Simulation summary

LAK on r2SCAN geometries run on amorphous InGaZnO4 of low density (5.53 g/cm³), Ga atom (bonded to 4 O; 2.48 Å from the defect) at an O vacancy (charge 0; the missing O was bonded to 1 In and 2 Ga; nearest metals Ga at 1.6 Å, In at 1.7 Å, Ga at 2.5 Å, Zn at 3.0 Å and Ga at 3.5 Å) (remark: such values missed their lab check; a learned potential made the glass) finished: quadrupole coupling C_Q of ⁷¹Ga = 19.0 MHz
HSE06 on r2SCAN geometries run on amorphous indium gallium zinc oxide with an atomic ratio of In:Ga:Zn = 1:3:2, Ga atom (bonded to 4 O at 1.82 to 1.86 Å) (the 2nd highest in coupling of 3 such), no defects, quench #7 (remark: such values missed their lab check; a learned potential made the glass) finished: quadrupole coupling C_Q of ⁷¹Ga = -13.3 MHz